Task: estimate the DFT (r2SCAN) result for Ni₃Pt₂PdGe₂Si (Pm, monoclinic) (remark: doubtful: it includes the strain energy of another functional's geometry).
Answer: energy of mixing from Pt3Ni3Ge2Si and Pd3Ni3Ge2Si in the Pm structure -14.71 meV/atom